Task: estimate the r²SCAN result for Zr2Ti3N5 (R-3m).
Answer: density of states within about 0.4 eV of the Fermi level 0.382 states/eV per atom

Q: What does GGA-PBEsol give for Sc3InAlGaN6 (Cm) (remark: doubtful)?
A: The hole mass (harmonic mean over directions) is 0.674 m_e.

Q: What does MACE-MPA-0 (machine-learned potential) give for MnFePtNi9 (P4mm)?
A: The volume is 11.6 Å³ per atom.

As measured, TiSi2 (Fddd) has a work function of 4 eV.
Q: What does GGA-PBE give for the (100) surface of C54 TiSi2 (Fddd) (3.6 Å film)?
A: The work function is 3.93 eV.

Q: What does SevenNet-0 (machine-learned potential) give for Ni2AuSn (Fm-3m)?
A: The lowest optical phonon at the zone centre (negative if imaginary) is 111.8 cm⁻¹.

Q: What does PET-OMat-S (machine-learned potential) give for the neutral point defect Fe_Li in LiFeP (P4/nmm) (24-atom supercell, referenced to the pure elements)?
A: The formation energy is 1.42 eV.

Q: What does GGA-PBE give for HfSiC2(11-20) (P3m1) (6.6 Å thick film)?
A: The electron affinity is 2.83 eV.

Q: What does HSE06@PBE give for the neutral point defect Zn_Cd (site 1 of 3) in Be2ZnCd3Te6 (P1) (36-atom supercell)?
A: The calculated widest gap near the Fermi level is 2.284 eV and the calculated gap between filled and empty levels is 2.284 eV.

Task: estimate the r²SCAN result for the neutral point defect v_O in Ag5SnPbO6 (P312) (26-atom supercell, referenced to the pure elements).
Answer: formation energy 1.90 eV

Task: estimate the MACE-MPA-0 (machine-learned potential) result for the neutral point defect v_Ga in In3GaAs2Sb2 (R3m) (32-atom supercell, referenced to the pure elements).
Answer: formation energy 1.44 eV

Experiment gives SiO2 (amorphous) an ionisation energy of 9.4 eV.
Task: estimate the HSEsol result for SiO2(110) (C222_1) (12.9 Å thick film).
Answer: ionization energy 8.00 eV

Q: What does HSE06@PBE give for alpha-Ga2O3(0001) (6.7 Å thick film)?
A: The ionization energy is 8.50 eV.